Simulation summary

Formula; Symmetry; Theory; Mean bond length between the Na site and its 4 nearest neighbours [Å]
Na₂HgSiS₂Se₂; #5; r2SCAN; 2.873
Na₂HgCl₂Br₂; #5; r2SCAN; 2.875